Calculated properties

| formula | case | theory | remark | result |
|---|---|---|---|---|
| gaseous ZrCl3(hmds) | name: (bis(trimethylsilyl)amido)trichlorozirconium | binary-encounter-Bethe (BEB) theory on G0W0 levels//ωB97X-D3(BJ) | not checked against measurements | total electron-impact ionization cross section at 10 eV 0.0239 Å²; total electron-impact ionization cross section at 12 eV 0.793 Å²; total electron-impact ionization cross section at 15 eV 5.63 Å²; total electron-impact ionization cross section at 20 eV 16.0 Å²; total electron-impact ionization cross section at 30 eV 29.9 Å²; total electron-impact ionization cross section at 50 eV 40.4 Å² |
| gaseous MnBr(CO)5 | name: bromopentacarbonylmanganese | binary-encounter-Bethe (BEB) theory on G0W0 levels//ωB97X-D3(BJ) | not checked against measurements | total electron-impact ionization cross section at 10 eV 0.351 Å²; total electron-impact ionization cross section at 12 eV 1.44 Å²; total electron-impact ionization cross section at 15 eV 3.02 Å²; total electron-impact ionization cross section at 20 eV 6.65 Å²; total electron-impact ionization cross section at 30 eV 13.5 Å²; total electron-impact ionization cross section at 50 eV 19.9 Å² |
| gaseous SiMe(NEt2) | name: (diethylamido)(methyl)silicon | binary-encounter-Bethe (BEB) theory on G0W0 levels//ωB97X-D3(BJ) | not checked against measurements | total electron-impact ionization cross section at 10 eV 0.691 Å²; total electron-impact ionization cross section at 12 eV 1.58 Å²; total electron-impact ionization cross section at 15 eV 3.73 Å²; total electron-impact ionization cross section at 20 eV 8.58 Å²; total electron-impact ionization cross section at 30 eV 15.4 Å²; total electron-impact ionization cross section at 50 eV 20.5 Å² |
| gaseous SiCl2(OEt) | name: dichloro(ethoxo)silicon | binary-encounter-Bethe (BEB) theory on G0W0 levels//ωB97X-D3(BJ) | not checked against measurements | total electron-impact ionization cross section at 10 eV 0.118 Å²; total electron-impact ionization cross section at 12 eV 0.358 Å²; total electron-impact ionization cross section at 15 eV 2.06 Å²; total electron-impact ionization cross section at 20 eV 5.92 Å²; total electron-impact ionization cross section at 30 eV 11.5 Å²; total electron-impact ionization cross section at 50 eV 16.0 Å² |
| gaseous SiCl(NMe2)3 | name: chlorotris(dimethylamino)silane | binary-encounter-Bethe (BEB) theory on G0W0 levels//ωB97X-D3(BJ) | not checked against measurements | total electron-impact ionization cross section at 10 eV 0.580 Å²; total electron-impact ionization cross section at 12 eV 1.66 Å²; total electron-impact ionization cross section at 15 eV 4.67 Å²; total electron-impact ionization cross section at 20 eV 11.8 Å²; total electron-impact ionization cross section at 30 eV 22.2 Å²; total electron-impact ionization cross section at 50 eV 30.6 Å² |
| gaseous AlHBr | name: bromohydridoaluminium | binary-encounter-Bethe (BEB) theory on G0W0 levels//ωB97X-D3(BJ) | not checked against measurements | total electron-impact ionization cross section at 10 eV 0.260 Å²; total electron-impact ionization cross section at 12 eV 0.830 Å²; total electron-impact ionization cross section at 15 eV 2.42 Å²; total electron-impact ionization cross section at 20 eV 4.72 Å²; total electron-impact ionization cross section at 30 eV 7.16 Å²; total electron-impact ionization cross section at 50 eV 8.42 Å² |
| gaseous SiF3(OPh) | name: trifluoro(phenoxy)silane | binary-encounter-Bethe (BEB) theory on G0W0 levels//ωB97X-D3(BJ) | not checked against measurements | total electron-impact ionization cross section at 10 eV 0.154 Å²; total electron-impact ionization cross section at 12 eV 0.754 Å²; total electron-impact ionization cross section at 15 eV 2.04 Å²; total electron-impact ionization cross section at 20 eV 5.41 Å²; total electron-impact ionization cross section at 30 eV 11.6 Å²; total electron-impact ionization cross section at 50 eV 17.6 Å² |
| gaseous Ge(hmds)2 | name: bis(bis(trimethylsilyl)amido)germanium | binary-encounter-Bethe (BEB) theory on G0W0 levels//ωB97X-D3(BJ) | not checked against measurements | total electron-impact ionization cross section at 10 eV 0.665 Å²; total electron-impact ionization cross section at 12 eV 2.85 Å²; total electron-impact ionization cross section at 15 eV 9.51 Å²; total electron-impact ionization cross section at 20 eV 24.4 Å²; total electron-impact ionization cross section at 30 eV 44.5 Å²; total electron-impact ionization cross section at 50 eV 59.2 Å² |
| gaseous Ru(allyl)Br | name: (allyl)bromoruthenium | binary-encounter-Bethe (BEB) theory on G0W0 levels//ωB97X-D3(BJ) | not checked against measurements | total electron-impact ionization cross section at 10 eV 0.518 Å²; total electron-impact ionization cross section at 12 eV 2.04 Å²; total electron-impact ionization cross section at 15 eV 4.73 Å²; total electron-impact ionization cross section at 20 eV 8.88 Å²; total electron-impact ionization cross section at 30 eV 14.4 Å²; total electron-impact ionization cross section at 50 eV 18.3 Å² |
| gaseous Sn(NH2)2 | name: diamidotin | binary-encounter-Bethe (BEB) theory on Hartree-Fock orbitals with an ωB97M-V threshold | not checked against measurements | total electron-impact ionization cross section at 10 eV 0.366 Å²; total electron-impact ionization cross section at 12 eV 1.25 Å² |
| gaseous AsCl2 | name: arsenic dichloride | binary-encounter-Bethe (BEB) theory on G0W0 levels//ωB97X-D3(BJ) | not checked against measurements | total electron-impact ionization cross section at 10 eV 0.125 Å²; total electron-impact ionization cross section at 12 eV 0.423 Å²; total electron-impact ionization cross section at 15 eV 1.96 Å²; total electron-impact ionization cross section at 20 eV 4.69 Å²; total electron-impact ionization cross section at 30 eV 8.16 Å²; total electron-impact ionization cross section at 50 eV 10.6 Å² |
| gaseous SnHI | name: hydridoiodotin | binary-encounter-Bethe (BEB) theory on G0W0 levels//ωB97X-D3(BJ) | not checked against measurements | total electron-impact ionization cross section at 10 eV 0.361 Å²; total electron-impact ionization cross section at 12 eV 1.93 Å²; total electron-impact ionization cross section at 15 eV 4.23 Å²; total electron-impact ionization cross section at 20 eV 7.10 Å²; total electron-impact ionization cross section at 30 eV 10.1 Å²; total electron-impact ionization cross section at 50 eV 11.2 Å² |